Simulation summary

Formula & Symmetry & Theory & Bulk modulus B$_{0}$ [GPa] \\
\hline
RhTe & #194 & r2SCAN+rVV10 & 141 \\